Computed values

When the (F(i)–H(i)) defect complex in wurtzite GaN (charge +1, spin 1/2, about C1 symmetry, nucleus: Ga with 4 N at 1.89 to 1.94 Å, 1.89 Å from the atom with the most spin) is calculated with hybrid DFT (HSE06) (remark: a lower, rearranged state exists), the ⁶⁹Ga quadrupole coupling constant is 28.7 MHz, the EFG asymmetry (Vxx − Vyy)/Vzz is 0.52, the Voronoi spin population of the atom is -0.007 electrons, the spin-up minus spin-down s occupation in the atom's PAW sphere is -0.005 electrons, the local p-channel spin population (PAW-sphere projection) is -0.013 electrons and the d contribution to the site's PAW-sphere spin magnetisation is 0.007 electrons.